Simulation summary

Os on Nb's site in NbAl3 in I4/mmm was studied in r²SCAN, where its QTAIM atomic charge q(Os) equals -3.71 e, its local magnetic moment on Os equals 0.65 μ_B, its defect relaxation volume equals -5.8 Å3 and its nearest Os–Al separation equals 2.64 Å.